Calculated properties

TaN (P6$_3$/mmc) (biaxially strained by -1.5% in the (11$\bar{2}$0) plane, cell otherwise fixed) was studied in DFT (LDA), where its DOS within ~0.2 eV of E$_F$ equals 0.166 states/eV per atom and its average electron speed at the Fermi level equals 4.446 10⁵ m/s.
Within DFT-PBE, CaCo$_2$Ge$_2$ (I4/mmm) is found to have a DOS within ~0.2 eV of E$_F$ of 0.472 states/eV per atom.
Hf$_2$ZrMoN$_4$ (P3m1) (at 5 GPa) was studied in DFT-r2SCAN, where its DOS within ~0.2 eV of E$_F$ equals 0.367 states/eV per atom.
AgCuZn$_2$ (P4/mmm) (under uniaxial strain of +3% in the [110] direction) was studied in WC, where its DOS within ~0.2 eV of E$_F$ equals 0.255 states/eV per atom and its average electron speed at the Fermi level equals 12.50 10⁵ m/s.
Within vdW-DF-cx, AuZn (R$\bar{3}$m) is found to have a DOS within ~0.2 eV of E$_F$ of 0.302 states/eV per atom and an average electron speed at the Fermi level of 11.05 10⁵ m/s.
Sr$_2$PbNbO$_6$ (P4mm) was studied in DFT-r2SCAN, where its DOS within ~0.2 eV of E$_F$ equals 0.120 states/eV per atom and its ΔE (vs. P4/mmm phase) equals -18.38 meV per atom.
GdNiGa2 (Cmmm) was studied in DFT-PBE, where its DOS within ~0.2 eV of E$_F$ equals 0.588 states/eV per atom, its electron spin polarization in an energy window around E$_F$ equals -3.85 % and its largest atomic spin magnetic moment equals 6.806 Bohr magnetons.
Within GFN1-xTB (tight binding), a 2D sheet of NbS$_2$ is found to have a DOS within ~0.2 eV of E$_F$ of 1.477 states/eV per atom and an in-plane ⟨Y$_{2D}$⟩ of 49.09 N/m.
PtPdSi$_2$ (Pmn2$_1$) (under uniaxial strain of -4.5% in the [100] direction) was studied in SCAN, where its DOS within ~0.2 eV of E$_F$ equals 0.267 states/eV per atom.
ScTaP$_2$Cl$_2$ (P2/m) was studied in PBE+D3(BJ), where its DOS within ~0.2 eV of E$_F$ equals 0.312 states/eV per atom.
Ti2NbCN2 (Imm2) (on the lattice of Zr2NbCN2) was studied in WC, where its DOS within ~0.2 eV of E$_F$ equals 0.436 states/eV per atom.
Within DFT-PBEsol, WMoCo$_6$ (P$\bar{6}$m2) (biaxial ε$_∥$ = -1%, (0001) plane) is found to have a DOS within ~0.2 eV of E$_F$ of 0.812 states/eV per atom, an electron spin polarization in an energy window around E$_F$ of -0.16 %, a largest atomic spin magnetic moment of 0.306 Bohr magnetons, a strain energy E$_s$ of 4.778 meV per atom and a mean in-plane stress σ$_∥$ (positive = tensile) of -6.536 GPa.